Calculated properties

At the HSE06+BSE level, SnBa2SiS6 (C2) shows an electron–hole binding energy of the lowest direct excitonic state of 0.540 eV, a 589 nm reflectivity of 17.18 % and a 589 nm refractive index of 2.416.
According to HSE06+BSE, the (010) CdMg5S6 surface (C2/m) (5.5 Å film) has an electron–hole binding energy of the lowest direct excitonic state of 0.732 eV.
At the HSE06+BSE level, TlMgCsF4 (I4mm) shows an electron–hole binding energy of the lowest direct excitonic state of 1.107 eV, an optical gap (lowest bright exciton) of 4.551 eV and a BSE refractive index at 589 nm of 1.800.
According to HSE06+BSE, the (001) MgBaS2 surface (Pnma) (6.9 Å film) has an electron–hole binding energy of the lowest direct excitonic state of 1.087 eV and an optical gap (lowest bright exciton) of 2.746 eV.
According to HSE06+BSE, a sheet of Sn2SSe3 (Cm) (1 layer) has an electron–hole binding energy of the lowest direct excitonic state of 0.665 eV.
At the HSE06+BSE level, BeCN2 (I-4m2) shows an electron–hole binding energy of the lowest direct excitonic state of 0.726 eV and a BSE refractive index at 589 nm of 2.003.
According to HSE06+BSE, a sheet of PtSSe (C2/m) (1 layer) has an electron–hole binding energy of the lowest direct excitonic state of 0.579 eV and an optical gap (lowest bright exciton) of 1.774 eV.
According to HSE06+BSE, Nb2NaScO7 (C2) has an electron–hole binding energy of the lowest direct excitonic state of 1.278 eV, an optical gap (lowest bright exciton) of 4.331 eV and a BSE refractive index at 589 nm of 2.079.
At the HSE06+BSE level, Ca2BiPO6 (Cmc21) shows an electron–hole binding energy of the lowest direct excitonic state of 1.014 eV, an optical gap (lowest bright exciton) of 3.928 eV and a BSE refractive index at 589 nm of 2.021.
At the HSE06+BSE level, CsBr2 (C2/m) shows an electron–hole binding energy of the lowest direct excitonic state of 1.972 eV and an optical gap (lowest bright exciton) of 2.193 eV.
According to HSE06+BSE, a free-standing 2D crystal of AsP (P3m1) (1 layer) has an electron–hole binding energy of the lowest direct excitonic state of 0.674 eV and an optical gap (lowest bright exciton) of 2.149 eV.
At the HSE06+BSE level, Li3PO4 (I-42m) shows an electron–hole binding energy of the lowest direct excitonic state of 1.606 eV, an optical gap (lowest bright exciton) of 7.709 eV and a BSE refractive index at 589 nm of 1.657. As measured, Li3PO4 (lithiophosphate, Pmn21) has a refractive index of 1.567 (at 589 nm, greatest principal value).
According to HSE06+BSE, a free-standing 2D crystal of zirconium diselenide (P63mc) (1 layer) has an electron–hole binding energy of the lowest direct excitonic state of 0.463 eV and an optical gap (lowest bright exciton) of 1.362 eV.
At the HSE06+BSE level, Sn3Ba2O8 (C2/m) shows an electron–hole binding energy of the lowest direct excitonic state of 0.675 eV, a 589 nm reflectivity of 10.72 % and a 589 nm refractive index of 1.974.
At the HSE06+BSE level, VGe3O8 (Immm) shows an electron–hole binding energy of the lowest direct excitonic state of 2.360 eV and an optical gap (lowest bright exciton) of 2.697 eV.
According to HSE06+BSE, SiC3N4 (Pm) has an electron–hole binding energy of the lowest direct excitonic state of 0.339 eV, an optical gap (lowest bright exciton) of 3.997 eV and a BSE refractive index at 589 nm of 2.363.